La₃Pb [Pm3̄m]; r²SCAN+SOC (remark: doubtful); mean Fermi velocity: 3.200 10⁵ m/s